DFT (r2SCAN) predicts that orthorhombic P2W has a density of states within about 0.4 eV of the Fermi level of 0.164 states/eV per atom. DFT (PBEsol) gives a neutral Ti vacancy defect in HfN4Ti2 in Cmcm, no. 63 (42-atom cell) a density of states within about 0.4 eV of the Fermi level of 0.234 states/eV per atom. r2SCAN+SOC gives a neutral P vacancy (site 3 of 4) in In8P7As in Pmmm (32-atom cell) a density of states within about 0.4 eV of the Fermi level of 0.323 states/eV per atom. r2SCAN+rVV10 predicts that NbW3 in P42/mmc, no. 131 has a density of states within about 0.4 eV of the Fermi level of 0.613 states/eV per atom. r2SCAN+SOC gives a neutral Hf vacancy defect in a sheet of Hf2Se6Ta (27-atom cell) (remark: doubtful) a density of states within about 0.4 eV of the Fermi level of 0.291 states/eV per atom. DFT (r2SCAN) predicts that HfZr2Ru3Ge2Si in Amm2 has a density of states within about 0.4 eV of the Fermi level of 0.430 states/eV per atom. DFT (LDA) predicts that TaPtSe5 in Cmcm has a density of states within about 0.4 eV of the Fermi level of 0.290 states/eV per atom. hybrid DFT (HSE06) gives LaOs4Y in F-43m, no. 216 a density of states within about 0.4 eV of the Fermi level of 0.766 states/eV per atom. vdW-DF-cx gives Mo on the W site in S2Se2TaW in P3m1, no. 156 (1 in 4) a density of states within about 0.4 eV of the Fermi level of 0.363 states/eV per atom. OFR2 predicts that ordered In2Si0.25Ge0.75O in C2, no. 5 (remark: doubtful: the average over energy may be far from the value at the Fermi level itself, and can even change the other way) has a density of states within about 0.4 eV of the Fermi level of 0.141 states/eV per atom. HISS gives ScTi7In2C4P2 in Aem2 (far pair) a density of states within about 0.4 eV of the Fermi level of 0.350 states/eV per atom. r2SCAN+rVV10 gives Al2MnV in P4/mmm, no. 123 a density of states within about 0.4 eV of the Fermi level of 0.572 states/eV per atom, a spin polarisation near the Fermi level of -20.55 % and a largest spin moment on one atom of 3.164 μB. DFT (r2SCAN) gives a neutral Sb vacancy defect (5-fold site) in Pd4Sb4Sr3 in Immm, no. 71 (33-atom cell) a density of states within about 0.4 eV of the Fermi level of 0.466 states/eV per atom. hybrid DFT (HSE06) gives a neutral Cu vacancy defect (8-fold site) in Cu3La2MgZn4 in P-4m2, no. 115 (30-atom cell) (remark: doubtful: the cells may differ in a second way, such as a distortion that only some of them made, so their differences needn't come from the stated change) a density of states within about 0.4 eV of the Fermi level of 0.587 states/eV per atom. r2SCAN+rVV10 gives Li on the Au site (site 2 of 3) in AgAu4Ga3La2 in C222, no. 21 (1 in 12) a density of states within about 0.4 eV of the Fermi level of 0.545 states/eV per atom. DFT (r2SCAN) gives a neutral Co antisite on the Ni site (6-fold site) in Co2Ni7Sc3 in C2/m, no. 12 (36-atom cell) a density of states within about 0.4 eV of the Fermi level of 0.829 states/eV per atom, a spin polarisation near the Fermi level of -43.54 %, a net spin moment of the cell of 14.3 μB and a largest spin moment on one atom of 1.747 μB. r2SCAN+D3(BJ) gives vanadium on the Nb site in Au2Nb in P6/mmm, no. 191 (1 in 9) a density of states within about 0.4 eV of the Fermi level of 0.390 states/eV per atom, a spin polarisation near the Fermi level of 17.15 % and a largest spin moment on one atom of 2.230 μB. vdW-DF3-opt1 gives W4Ni3 in P1 a density of states within about 0.4 eV of the Fermi level of 0.898 states/eV per atom. MS1 gives Pt substituting for Ru in NbRuCoAg in Pmmm (25% Pt) a density of states within about 0.4 eV of the Fermi level of 0.614 states/eV per atom, a spin polarisation near the Fermi level of 8.18 %, a net spin moment of the cell of 4.958 μB and a largest spin moment on one atom of 1.506 μB. r2SCAN+rVV10 predicts that Mn on the Cu site (site 4 of 5) in Cu5Pt6 in P1, no. 1 (1 in 15) has a density of states within about 0.4 eV of the Fermi level of 0.664 states/eV per atom, a spin polarisation near the Fermi level of 1.13 %, a net spin moment of the cell of 4.801 μB and a largest spin moment on one atom of 4.111 μB. BLYP gives La substituting for Sr (site 2 of 2) in Sr3NbAl2O9 in P-3m1 (16.7% La) a density of states within about 0.4 eV of the Fermi level of 0.299 states/eV per atom. HSE06+D3(BJ) gives Cl substituting for S (site 2 of 4) in ZrMo3S8 in Imm2 (1 in 16) a density of states within about 0.4 eV of the Fermi level of 0.147 states/eV per atom. rev-vdW-DF2 predicts that Pd on the Cu site (site 3 of 3) in Cu4Ga3SnSr2 in P-4m2, no. 115 (25% Pd) has a density of states within about 0.4 eV of the Fermi level of 0.481 states/eV per atom. DFT (r2SCAN) predicts that Na on the Ca site (site 2 of 3) in ordered Sr0.375Ca0.625 in Cmmm, no. 65 (1 in 20) has a density of states within about 0.4 eV of the Fermi level of 1.117 states/eV per atom. DFT (PBEsol) gives AuNi3Sb4Sr2 in C222, no. 21 a density of states within about 0.4 eV of the Fermi level of 0.488 states/eV per atom. DFT (LDA) gives Ge2Si5Sn5 in P3m1, no. 156 a density of states within about 0.4 eV of the Fermi level of 0.091 states/eV per atom. DFT (LDA) gives a neutral Fe antisite on the Si site in Al3FeSi2Zr3 in P31m, no. 157 (27-atom cell) a density of states within about 0.4 eV of the Fermi level of 0.505 states/eV per atom. WC predicts that AgCd2GaO4 in I-42m, no. 121 (remark: doubtful: the average over energy may be far from the value at the Fermi level itself, and can even change the other way) has a density of states within about 0.4 eV of the Fermi level of 0.254 states/eV per atom. hybrid DFT (HSE06) predicts that a neutral Sb interstitial in Zr5Sb3 in P63/mcm (48-atom cell) has a density of states within about 0.4 eV of the Fermi level of 0.607 states/eV per atom. BEEF-vdW predicts that hexagonal ZrO in P-62m has a density of states within about 0.4 eV of the Fermi level of 0.084 states/eV per atom. EV93 predicts that Hf2NiSi2 in C2/m, no. 12 (remark: doubtful: the average over energy may be far from the value at the Fermi level itself, and can even change the other way) has a density of states within about 0.4 eV of the Fermi level of 0.483 states/eV per atom. optB88-vdW gives P on the Sb site (4-fold site) in IrLaPdSb2 in Cmme, no. 67 (1 in 12) a density of states within about 0.4 eV of the Fermi level of 0.433 states/eV per atom.